Calculated properties

Cs2PoSe3 in Cm (wavelength: 2090) was studied in crystal optics for second-harmonic generation (r2SCAN+rVV10's bands, shifted to HSE06's gap), where its walk-off angle along the optimal phase-matching direction at 2090 nm equals 9.6 degrees, its birefringence at 2090 nm equals 0.608 and its min. phase-matched λ_2ω equals 541 nm.

Within r²SCAN, lithium metathiogermanate (Li2GeS3) in C2/m, no. 12 is found to have an E_form of -0.98 eV atom⁻¹.

zinc phosphorus trisulfide (Zn2P2S6) in C2/m, no. 12 was studied in perturbation theory for the dielectric response (r2SCAN), where its ε_∞ (polaron model input) equals 6.05.

P4Rh6Sc in P-6m2, no. 187 was studied in GGA-PBE, where its ρ equals 8.44 g/cm^3, its energy above the convex hull of competing phases equals 27 meV/atom, its cohesive energy per atom equals 5.64 eV atom⁻¹ and its DOS at E_F equals 0.45 per eV per atom.

Within r²SCAN, Be2N3V in Cmc21, no. 36 (temperature: 300, grain: 20) is found to have a LTC in the direction of easiest heat flow at 300 K from the phonon Boltzmann equation at the r2SCAN level of 58.51 W/m-K, a directionally averaged lattice thermal conductivity κ_l at 300 K for a monoisotopic composition (Peierls–Boltzmann equation, r2SCAN) of 56.28 W/m-K, a r2SCAN BTE 4ph share of heat-carrying phonon scattering at T = 300 K of 3 % and a phonon mean free path at 50% cumulative lattice thermal conductivity at 300 K (BTE, r2SCAN) of 123.1 nm.

2H-tantalum disulfide was studied in vdW-DF3-opt2, where its ρ equals 7.17 g/cm^3 and its DOS at E_F equals 0.79 per eV per atom. In experiments on TaS2 (P63/mmc), the density is 6.86 g/cm³ (hexagonal).

Within r²SCAN, BaCuS3Y in Cmcm, no. 63 is found to have a magnetic moment per atom of 0.00 μB/atom.

Within r²SCAN, Bi4Hg3Li2Pb in P4/mmm, no. 123 is found to have a magnetic moment per atom of 0.00 μB/atom.

TaNbO5 in I4/mmm was studied in r²SCAN, where its ρ equals 5.92 g/cm^3, its energy above the convex hull of competing phases equals 26 meV/atom and its cohesive energy per atom equals 7.05 eV atom⁻¹.

Cs2F6NaSb in Fm-3m, no. 225 was studied in DD-r2SCANH with spin-orbit coupling, where its calculated band gap E_g equals 7.31 eV.

Within r2SCAN, of the electrons alone, at long wavelengths, Hg3S4Tl2 in C2/c, no. 15 is found to have a refractive index anisotropy (Δn) of 0.255 and an index of refraction of 2.890.

Within GGA-PBEsol, CaGeNi in Pnma, no. 62 is found to have a magnetic moment per atom of 0.00 μB/atom.

Within LDA, HgK2Pt in Fm-3m, no. 225 is found to have an E_form of 0.06 eV atom⁻¹.

Within r2SCAN+D4, PtI2 in Pnnm is found to have a magnetic moment per atom of 0.00 μB/atom.

Within LDA, YOsGe3 in I4mm is found to have an E_form of -0.45 eV atom⁻¹.

TiAl3-type Ga3Nb was studied in r²SCAN, where its B_0 equals 137 GPa.

NaO3PbRb in C2/c, no. 15 was studied in r²SCAN, where its r2SCAN electronic dielectric constant equals 3.56.

AgB4Li2Ti in P-6m2, no. 187 was studied in r2SCAN+rVV10, where its magnetic moment per atom equals 0.00 μB/atom.

Within HSE, K2ZnI2F2 in I4/mmm is found to have a calculated lowest direct bandgap of 3.77 eV.

Within r²SCAN, Ba2N3Ta in C2/c, no. 15 is found to have a calculated band gap E_g of 2.38 eV.

La6YTh in Fm-3m was studied in isotropic Eliashberg theory in r2SCAN, where its T_c (iso. Eliashberg, r2SCAN) equals 12.7 K.

Within r²SCAN, WTeO5 in Pmm2 is found to have a volume per atom of 14.6 Å³/atom.

CrBO3 in R-3c was studied in r2SCAN+U+rVV10, where its electron band mass equals 2.31 mₑ.

I2Pb2Te in P3m1, no. 156 was studied in HSE, where its calculated lowest direct bandgap equals 1.94 eV.

Within r²SCAN, AlCLuO in P3m1, no. 156 is found to have a ρ of 7.51 g/cm^3, an energy above the convex hull of competing phases of 17 meV/atom and a cohesive energy per atom of 6.46 eV atom⁻¹.

magnesium fluoride (MgF2) in I4/m, no. 87 was studied in r²SCAN, where its magnetic moment per atom equals 0.00 μB/atom.

Within r²SCAN, H6NaRuZr in F-43m, no. 216 is found to have a ρ of 4.76 g/cm^3, an energy above the convex hull of competing phases of 50 meV/atom, a cohesive energy per atom of 3.33 eV atom⁻¹ and a DOS at E_F of 0.40 per eV per atom.

NbRe2V in Fm-3m, no. 225 was studied in GGA-PBE, where its calculated band gap E_g equals 0.00 eV.

GeIrNa4 in P4/nmm, no. 129 was studied in r²SCAN, where its E_form equals -0.19 eV atom⁻¹.

Within HSE, CaLu2Se4 in P2/m, no. 10 is found to have a calculated lowest direct bandgap of 1.92 eV.

Within r2SCAN+rVV10, Br3GeLi in R3c, no. 161 is found to have a volume per atom of 27.6 Å³/atom.

Within r2SCAN+rVV10, F4RbSc in P4/mmm, no. 123 (remark: or more) is found to have an electron effective mass in the heaviest direction of 50 mₑ and a hole effective mass in the heaviest direction of 50 mₑ.